crystal  space group  case  method  remark  result
clean (100) surface of MgO  -  surface Mg atom (bonded to 5 O; 2.2 Å below the adsorbate-free surface's top heavy atom) beside intact adsorbed SiH2Cl2, coverage 0.71 × 10¹⁴ cm⁻²  PBEsol ΔSCF on r2SCAN+rVV10 geometries  its lab check passed, but had no case like this; its calibration, in a metal, may not carry over; a bond of the surface opens  core-level Mg 2p3/2 binding energy (from the vacuum level of the adsorbate-free surface, calibrated to one measured line) 53.47 eV
solid Ti(C13H21)Cl3 (C13H21 has SMILES CCCC[c-]1c(C)c(C)c(C)c1C)  -  crystal type: molecular, space group: Pbca, formula units per cell: 8  rev-vdW-DF2  this method missed its lab check on differences between like compounds; this functional's sublimation energies depend on the pseudopotentials  static sublimation energy (no vibrations) 130.2 kJ/mol; sublimation enthalpy at 298 K (estimated as the static energy minus 2RT) 125.3 kJ/mol; energy to separate the crystal into unrelaxed molecules 133.6 kJ/mol; energy change of a free molecule on relaxing from its shape in the crystal -3.4 kJ/mol
cubic Mo (molybdenum)  Im-3m  free-standing 1.12 nm thick (110) film, 5-monolayer film, J ∥ [1-1-1], 300 K  r2SCAN  not checked against measurements  ballistic conductance per width (Fermi level shifted by -0.2 eV) 18.4 G₀/nm; ballistic conductance per width (Fermi level shifted by -0.1 eV) 18.2 G₀/nm; ballistic conductance per width (Fermi level shifted by +0.1 eV) 21.2 G₀/nm; ballistic conductance per width (Fermi level shifted by +0.2 eV) 24.3 G₀/nm
HfSiO4  I41/amd  vacancy of Hf, charge -1, spin 1/2, about C1 symmetry, nucleus: Si with 4 O at 1.61 to 1.69 Å, 1.69 Å from the atom with the most spin  r2SCAN on HSE06 geometries  this charge is never the stable one  net spin on the atom (in its Voronoi cell) -0.008 electrons
amorphous In-Ga-Zn oxide (In:Ga:Zn = 1:1:2)  -  O atom (bonded to 4 Zn; 3.27 Å from the defect) at an O vacancy holding one H (charge +1; as H on metal; the missing O was bonded to 1 In, 1 Ga and 2 Zn; nearest metals Zn at 2.0 Å, Zn at 2.0 Å, In at 2.2 Å, Ga at 2.5 Å and Zn at 3.4 Å)  r2SCAN  not checked against measurements; a learned potential made the glass; without the cell's charged background, about 0.2 eV higher per unit of positive charge; with the core hole its sign may differ  initial-state O 1s binding-energy shift (relative to its element's mean in the defect-free film) 0.13 eV; initial-state O 1s binding-energy shift (relative to the same atom without the defect) 0.09 eV
scandium-doped tetragonal HfO2 (space group P42/nmc) with Sc on 6.25% of its cation sites and compensating vacancies on 1.56% of its O sites  -  0% biaxial strain relative to the polar phase's (001) plane, lowest-energy orientation for this phase, one Hf30Sc2O63 SQS cell  PBEsol  not checked against measurements; the tetragonal cell is distorted, and is tetragonal only on average  calculated band gap (counting any defect levels) 4.07 eV
aqueous [MoO2Cl2(OH)]²⁻  -  trigonal bipyramidal, doublet  B3LYP-D4/C-PCM with 12 explicit outer waters  -  mean bond length from Mo to Cl 2.513 Å; mean bond length from Mo to oxo 1.751 Å; mean bond length from Mo to hydroxide 1.989 Å; number of hydrogen bonds donated to the outer waters 1; number of hydrogen bonds accepted from the outer waters 9
one Nb atom on free-standing monolayer 1H-MoSe2 with two Se vacancies, one in each face and as close as they can be  -  at the transition state for passing through  r2SCAN+rVV10  -  distance from the sheet's mid-plane 0.02 Å; Bader charge of Nb 1.19 e; Hirshfeld moment of Nb 0.25 μB; net spin moment 1 μB; shortest Nb-Se distance 2.44 Å; shortest Nb-Mo distance 2.49 Å
tetragonal Sn2Ni2La  P4/nmm  r2SCAN-optimized geometry  r2SCAN  -  mean Fermi velocity 5.04 ×10⁵ m/s
orthorhombic HfO2 (hafnium oxide)  Pca21  sulfur–vacancy pair moving on the oxygen sublattice, path: the lowest for long-range travel along one line, charge +2  PBEsol  not checked against measurements  migration barrier 1.59 eV
α-cristobalite SiO2(101) with 4.9 single silanols per nm²  -  etch step (*NH)(*O)2SiF + CH3F(g) → (*NH)(*O)SiF2 + *OCH3 (CH3F breaking the Si-O back bond; NH in place of one of the site's O neighbours), 1.63 nm² cell  HSE06-D3(BJ)//r2SCAN+rVV10 with a ωB97M-V cluster correction  not checked against measurements  adsorption energy before reaction (negative if bound) -0.41 eV; reaction energy (from the separated reactants to the product) 1.05 eV
the aqueous cleavage of the Ge-Sn bond of GeH3-SnH3 (a cluster model of GeSn) by HF  -  3 further explicit waters, etchant at 1 mol/L, direct path with no adduct  PBE0-D3(BJ)/SMD//B3LYP-D4  this method missed its lab check  Gibbs energy barrier at 25 °C (largest rise from the reactants or any minimum reached first) 141.7 kJ/mol; log10 of the Eyring rate per bond in s⁻¹ (25 °C, 1 mol/L of etchant) -12.0